1. amorphous In-Ga-Zn oxide (In:Ga:Zn = 2:1:2), In atom (bonded to 5 O; 3.85 Å from the defect) at an O vacancy (charge +2; the missing O was bonded to 3 In; nearest metals In at 2.5 Å, In at 2.5 Å, In at 2.5 Å, In at 3.3 Å and Zn at 3.4 Å): HSE06 on r²SCAN geometries (remark: such values missed their lab check, which had only other elements; a learned potential made the glass; includes a lasting rearrangement of the glass) quadrupole coupling C_Q of ¹¹⁵In -297 MHz
2. InGaZnO4 (amorphous), In atom (bonded to 5 O; to 4 O without the defect; 3.68 Å from the defect) at interstitial H (charge -1; as a hydroxyl; nearest metals Ga at 2.4 Å, In at 2.6 Å, Ga at 2.7 Å, Zn at 2.8 Å and In at 3.3 Å): LAK on r²SCAN geometries (remark: such values missed their lab check, which had only other elements; a learned potential made the glass; it may ionize in a larger cell; metals trap two of the electrons, and in HSE06 such forms are almost never as stable as charge +1) quadrupole coupling C_Q of ¹¹⁵In -194 MHz
3. non-crystalline In–Ga–Zn oxide with [In]:[Ga]:[Zn] = 2:1:1, In atom (bonded to 5 O; 3.50 Å from the defect) at an O vacancy holding two H (charge 0; as two H on metals; the missing O was bonded to 2 In and 2 Zn; nearest metals Zn at 2.0 Å, In at 2.1 Å, In at 2.2 Å, Zn at 2.5 Å and Zn at 3.4 Å): HSE06 on r²SCAN geometries (remark: such values missed their lab check, which had only other elements; a learned potential made the glass; the sign means little, as η is near 1) quadrupole coupling C_Q of ¹¹⁵In -174 MHz
4. amorphous In-Ga-Zn oxide (In:Ga:Zn = 4:2:3), In atom (bonded to 6 O at 2.10 to 2.41 Å), defect-free, quenched sample 1: HSE06 on r²SCAN geometries (remark: such values missed their lab check, which had only other elements; a learned potential made the glass) quadrupole coupling C_Q of ¹¹⁵In -245 MHz
5. amorphous indium gallium oxide with an atomic In:Ga ratio of 3:1, In atom (bonded to 6 O; 3.90 Å from the defect) at interstitial H (charge +1; as a hydroxyl; nearest metals In at 2.6 Å, In at 2.7 Å, In at 2.8 Å, In at 2.9 Å and In at 3.0 Å): HSE06 on r²SCAN geometries (remark: such values missed their lab check, which had only other elements; a learned potential made the glass; includes a lasting rearrangement of the glass) quadrupole coupling C_Q of ¹¹⁵In -249 MHz